First-principles data

MeNH2 adsorbed on bare Cu(111), coverage 1.14 per nm², intact by vdW-DF2 -> shortest bond from adsorbate N to surface Cu 2.21 Å
N2O adsorbed at the bare (111) facet of Cu2O, coverage 0.81 per nm², intact by r2SCAN+rVV10 (remark: distant slab atoms move, so it may depend on the cell's size; the surface is metastable, as it has a lower form) -> shortest bond from adsorbate N to surface Cu 1.83 Å, largest change in N-O bond length on adsorption -0.006 Å, largest change in N-N bond length on adsorption 0.003 Å